First-principles data

| Crystal | Space group | System | Theory | Remark | Result |
|---|---|---|---|---|---|
| Ca2CuGe2 | C2/m | +1% uniaxial strain along [100] | optPBE-vdW | - | DOS near E_F (about ±0.2 eV) 0.330 states/eV per atom |
| Ti3Co3RhAl | C2221, #20 | - | PET-OMat-S (machine-learned potential) | - | lowest q = 0 optical phonon frequency ν_opt (minus sign if imaginary) 130.5 cm⁻¹ |
| Na3PuO4 | Fmmm, #69 | +1.2% equibiaxial strain in (001) | HSE06 | - | largest on-site spin moment 3.473 μ_B |
| InGa4AlN6 | P3, #143 | -0.5% [0001] uniaxial strain | r2SCAN+D3(BJ) | - | E(ε) − E(0) 0.324 meV atom⁻¹; uniaxial stress σ (positive in tension) -1.601 GPa |
| CoOF | P41212, #92 | udud magnetic order | HSE06 | - | largest on-site spin moment 1.740 μ_B; total energy relative to the calculation initialised with parallel magnetic moments -9.623 meV per Co atom |
| CuAgGa2S3Te | Cm, #8 | - | vdW-DF | - | calculated minimum direct energy gap 0.292 eV |
| MgNiN | P4/mmm, #123 | - | r²SCAN | without LO-TO splitting | top zone-centre optical mode 874 cm⁻¹ |
| Cu2GaAlTe2Se2 | C2 | - | r²SCAN | - | E_f -0.50 eV per atom |